amorphous-phase InGaZnO4, O atom (of those within 4 Å) whose 1s level changes most at an O vacancy (charge 0) by r²SCAN with a full core hole (remark: such values missed their lab check; a learned potential made the glass; some sites may ionize in a larger cell; some sites include a lasting rearrangement of the glass) -> shift of the intensity-weighted mean energy of the oxygen K-edge absorption from the same atom's defect-free value, averaged across the 6 sites where the absorber is bound to 2 In and 1 Ga 0.12 eV, shift of the centroid of the O K-edge absorption (relative to the same atom without the defect, mean over the 8 sites where it's bonded to 2 In, 1 Ga and 1 Zn) 0.03 eV, shift of the intensity-weighted mean energy of the oxygen K-edge absorption from the same atom's defect-free value, averaged across the 3 sites where the absorber is bound to 2 In and 2 Zn -0.06 eV, shift of the intensity-weighted mean energy of the oxygen K-edge absorption from the same atom's defect-free value, averaged across the 3 sites where the absorber is bound to 3 In and 1 Ga -0.12 eV, shift of the intensity-weighted mean energy of the oxygen K-edge absorption from the same atom's defect-free value, averaged across the 4 sites where the absorber is bound to 1 In and 2 Ga 0.01 eV, shift of the centroid of the O K-edge absorption (relative to the same atom without the defect, mean over the 7 sites where it's bonded to 1 In, 1 Ga and 1 Zn) -0.05 eV
amorphous multicomponent oxide with In, Ga and Zn cations in a mole ratio of 1:2:1, hydroxyl's O at interstitial H (charge +1) by r²SCAN with a full core hole (remark: such values missed their lab check; a learned potential made the glass; some sites include a lasting rearrangement of the glass) -> first-moment (centroid) shift ΔE of the O K-edge absorption versus the same atom in the defect-free host, mean for 15 sites 0.84 eV, O K-edge absorption centroid shift relative to the same atom without the defect, minimum over 15 sites 0.42 eV, O K-edge XANES centroid shift vs. the same atom without the defect (max of 15 sites) 1.59 eV, 1σ dispersion of the change in X-ray absorption centroid position at the oxygen K edge over 15 sites 0.28 eV
amorphous multicomponent oxide with In, Ga and Zn cations in a mole ratio of 3:1:1, O atom (of those within 4 Å) whose 1s level changes most at an O vacancy (charge 0) by LAK with a full core hole on r²SCAN geometries (remark: such values missed their lab check; a learned potential made the glass; some sites may ionize in a larger cell; some sites include a lasting rearrangement of the glass) -> first-moment (centroid) shift ΔE of the O K-edge absorption versus the same atom in the defect-free host, mean for 16 sites -0.08 eV, O K-edge absorption centroid shift relative to the same atom without the defect, minimum over 16 sites -0.67 eV, O K-edge XANES centroid shift vs. the same atom without the defect (max of 16 sites) 0.30 eV, 1σ dispersion of the change in X-ray absorption centroid position at the oxygen K edge over 16 sites 0.25 eV, shift of the centroid of the O K-edge absorption (relative to the same atom without the defect, mean over the 3 sites where it's bonded to 3 In) -0.15 eV, shift of the intensity-weighted mean energy of the oxygen K-edge absorption from the same atom's defect-free value, averaged across the 3 sites where the absorber is bound to 3 In and 1 Ga -0.32 eV
amorphous multicomponent oxide with In, Ga and Zn cations in a mole ratio of 4:1:1, O atom (of those within 4 Å) whose 1s level changes most at an O vacancy (charge 0) by r²SCAN with a full core hole (remark: such values missed their lab check; a learned potential made the glass; some sites may ionize in a larger cell; some sites aren't minima in HSE06; some sites include a lasting rearrangement of the glass) -> first-moment (centroid) shift ΔE of the O K-edge absorption versus the same atom in the defect-free host, mean for 12 sites -0.09 eV, O K-edge absorption centroid shift relative to the same atom without the defect, minimum over 12 sites -0.36 eV, O K-edge XANES centroid shift vs. the same atom without the defect (max of 12 sites) 0.18 eV, 1σ dispersion of the change in X-ray absorption centroid position at the oxygen K edge over 12 sites 0.19 eV
amorphous multicomponent oxide with In, Ga and Zn cations in a mole ratio of 4:2:3, O atom (of those within 4 Å) whose 1s level changes most at an O vacancy (charge +2) by r²SCAN with a full core hole (remark: such values missed their lab check; a learned potential made the glass; some sites aren't minima in HSE06; some sites include a lasting rearrangement of the glass) -> first-moment (centroid) shift ΔE of the O K-edge absorption versus the same atom in the defect-free host, mean for 16 sites -0.09 eV, O K-edge absorption centroid shift relative to the same atom without the defect, minimum over 16 sites -0.50 eV, O K-edge XANES centroid shift vs. the same atom without the defect (max of 16 sites) 0.39 eV, 1σ dispersion of the change in X-ray absorption centroid position at the oxygen K edge over 16 sites 0.20 eV
amorphous multicomponent oxide with In, Ga and Zn cations in a mole ratio of 1:3:2, O atom (of those within 4 Å) whose 1s level changes most at an O vacancy (charge 0) by r²SCAN with half a core hole (remark: such values missed their lab check; a learned potential made the glass) -> shift of the intensity-weighted mean energy of the oxygen K-edge absorption from the same atom's defect-free value, averaged across the 3 sites where the absorber is bound to 1 In and 2 Ga -0.32 eV, shift of the centroid of the O K-edge absorption (relative to the same atom without the defect, mean over the 3 sites where it's bonded to 1 In, 2 Ga and 1 Zn) -0.15 eV
amorphous multicomponent oxide with In, Ga and Zn cations in a mole ratio of 1:1:2, O atom (of those within 4 Å) whose 1s level changes most at an O vacancy (charge +2) by LAK with a full core hole on r²SCAN geometries (remark: such values missed their lab check; a learned potential made the glass; some sites aren't minima in HSE06; most sites include a lasting rearrangement of the glass) -> first-moment (centroid) shift ΔE of the O K-edge absorption versus the same atom in the defect-free host, mean for 16 sites -0.04 eV, O K-edge absorption centroid shift relative to the same atom without the defect, minimum over 16 sites -0.24 eV, O K-edge XANES centroid shift vs. the same atom without the defect (max of 16 sites) 0.36 eV, 1σ dispersion of the change in X-ray absorption centroid position at the oxygen K edge over 16 sites 0.18 eV